Calculated properties

ordered Pd$_2$Ge$_{0.5}$Si$_{0.5}$ (space group P-6, #174) was studied in PBE, where its density of states within about 0.4 eV of the Fermi energy equals 0.236 states/eV per atom.
A Zn$_\text{Hg}$ center in LaHg (space group P4/mmm, #123) (1-in-16 doping, with +3% equibiaxial strain parallel to (001)) was studied in PBEsol, where its density of states within about 0.4 eV of the Fermi energy equals 1.128 states/eV per atom.
Within PBE, NbSiC2 (space group P63mc) is found to have a density of states within about 0.4 eV of the Fermi energy of 0.398 states/eV per atom.
Ga substituting for Si (site 2 of 3) in Ti4AlSi3 (space group Pm) (8.33% Ga) was studied in LDA, where its density of states within about 0.4 eV of the Fermi energy equals 0.545 states/eV per atom.
A Ru$_\text{Fe}$ center in SrFe$_4$Sb$_{12}$ (space group Im-3, #204) (dopant: Ru, 12.5%) was studied in revPBE (remark: doubtful), where its density of states within about 0.4 eV of the Fermi energy equals 0.493 states/eV per atom and its spin polarization ratio near the Fermi energy equals -70.93 %.
An Al$_\text{Si}$ center (site 1 of 4) in Si$_4$CGe$_3$ (space group R3m, #160) (dopant: Al, 6.25%) was studied in GFN1-xTB (tight binding), where its density of states within about 0.4 eV of the Fermi energy equals 0.182 states/eV per atom.
TiNbO$_4$ (space group Cmmm, #65) was studied in PBE (remark: doubtful), where its density of states within about 0.4 eV of the Fermi energy equals 0.493 states/eV per atom.
Within r2SCAN+D3(BJ)-ATM, a S$_\text{N}$ center (site 3 of 3) in ordered Hf$_{0.2}$Ti$_{0.8}$N (space group R-3m, #166) (dopant: S, 5%) is found to have a density of states within about 0.4 eV of the Fermi energy of 0.383 states/eV per atom.
A neutral Sn vacancy in TaSnSe4 (space group P-3m1) (24-atom cell) was studied in LDA, where its density of states within about 0.4 eV of the Fermi energy equals 0.634 states/eV per atom.
ordered Pb$_2$Sn$_{0.5}$Ge$_{0.5}$ (space group P4/mmm, #123) was studied in r²SCAN, where its density of states within about 0.4 eV of the Fermi energy equals 0.407 states/eV per atom.
Within revPBE, a Ga$_\text{Si}$ center in Si$_2$CGe (space group P-4m2, #115) (dopant: Ga, 6.25%) is found to have a density of states within about 0.4 eV of the Fermi energy of 0.158 states/eV per atom.
A S$_\text{N}$ center in In$_4$NPAs$_2$ (space group P1, #1) (1 in every 4 substituted) was studied in LDA (remark: doubtful: the average over energy may be far from the value at the Fermi level itself, and can even change the other way), where its density of states within about 0.4 eV of the Fermi energy equals 0.095 states/eV per atom.
ZnSiSb$_2$ (space group R3m, #160) was studied in PBEsol, where its density of states within about 0.4 eV of the Fermi energy equals 0.226 states/eV per atom.
Within PBE, Ni$_3$AgAl$_6$ (space group P-3m1, #164) is found to have a density of states within about 0.4 eV of the Fermi energy of 0.240 states/eV per atom and a mixing enthalpy with respect to P-3m1 Ag$_2$Al$_3$ and P-3m1 Ni$_2$Al$_3$ of 17.71 meV/atom.
Within PW91, a neutral C-on-S antisite in Nb2SC MAX phase (space group P63/mmc) (32-atom cell) is found to have a density of states within about 0.4 eV of the Fermi energy of 0.411 states/eV per atom.
NiAs-type AlP (space group P63/mmc) (under -0.5% of biaxial strain in the (0001) plane) was studied in PBEsol (remark: doubtful), where its density of states within about 0.4 eV of the Fermi energy equals 0.170 states/eV per atom.
HfReS$_2$Se$_2$ (space group P-6m2, #187) (+2.4% biaxial strain in the (0001) plane, indexed on the ordered cell) was studied in PBE, where its density of states within about 0.4 eV of the Fermi energy equals 0.370 states/eV per atom.
VSe$_2$ (space group P-3m1, #164) was studied in optB88-vdW, where its density of states within about 0.4 eV of the Fermi energy equals 0.618 states/eV per atom and its highest spin moment of any atom equals 0.694 μB.
CuPt-ordered Ga2AsSb (space group R3m) was studied in SCAN (remark: doubtful), where its density of states within about 0.4 eV of the Fermi energy equals 0.030 states/eV per atom.
A Ti$_\text{Ta}$ center (site 2 of 4) in Ta$_2$VN$_3$ (space group P3, #143) (dopant: Ti, 25%) was studied in r²SCAN, where its density of states within about 0.4 eV of the Fermi energy equals 0.169 states/eV per atom.
Within PBE, a Nb$_\text{Mo}$ center in Ti$_3$MoSi$_4$ (space group Pmmm, #47) (-1.5% biaxial strain in the (010) plane (indexed on the ordered cell), 1 in 4) is found to have a density of states within about 0.4 eV of the Fermi energy of 0.594 states/eV per atom.
An Al$_\text{V}^{0}$ center in V$_2$AlC MAX phase (space group P6$_3$/mmc, #194) (32-atom supercell) was studied in r²SCAN, where its density of states within about 0.4 eV of the Fermi energy equals 0.498 states/eV per atom.
Within r²SCAN, a Hg$_\text{Au}$ center (next to 1 Au, 4 Cu and 5 In) in Au$_3$CuIn$_2$ (space group P4mm, #99) (1 in every 12 substituted) is found to have a density of states within about 0.4 eV of the Fermi energy of 0.286 states/eV per atom.
Cr$_5$P$_4$I$_4$ (space group P3m1, #156) was studied in PBEsol, where its density of states within about 0.4 eV of the Fermi energy equals 0.344 states/eV per atom, its spin polarization ratio near the Fermi energy equals 32.96 % and its highest spin moment of any atom equals 2.469 μB.
Sn$_4$Ge$_3$C (space group P-43m, #215) was studied in r²SCAN, where its density of states within about 0.4 eV of the Fermi energy equals 0.111 states/eV per atom and its mixing enthalpy with respect to F-43m SnGe and F-43m SnC equals 158.6 meV/atom.
Within LDA, CoIr$_3$ (space group Pm-3m, #221) is found to have a density of states within about 0.4 eV of the Fermi energy of 1.362 states/eV per atom.
ordered Sn$_{0.375}$Si$_{0.125}$Ge$_{0.5}$ (space group P-43m, #215) was studied in PBEsol, where its density of states within about 0.4 eV of the Fermi energy equals 0.062 states/eV per atom and its mixing enthalpy with respect to F-43m SiGe and F-43m SnGe equals 28.61 meV/atom.
Within PBE+D3, a V$_\text{Ba}^{0}$ center in BaIn$_4$ (space group I4/mmm, #139) (25-atom supercell) is found to have a density of states within about 0.4 eV of the Fermi energy of 0.323 states/eV per atom.
A neutral H interstitial in TiNbAl6 (space group C2/m) (24-atom cell) was studied in r2SCAN+rVV10, where its density of states within about 0.4 eV of the Fermi energy equals 0.242 states/eV per atom.
Within PBE, a B$_\text{N}$ center (site 2 of 2) in delta-MoN (space group P6$_3$mc, #186) (1 in every 16 substituted) is found to have a density of states within about 0.4 eV of the Fermi energy of 0.461 states/eV per atom.
An Ag$_\text{Y}^{0}$ center in YAu$_4$Ag (space group F-43m, #216) (24-atom supercell) was studied in LDA, where its density of states within about 0.4 eV of the Fermi energy equals 0.409 states/eV per atom.
Within PBE+D4, covellite CuS is found to have a density of states within about 0.4 eV of the Fermi energy of 0.330 states/eV per atom.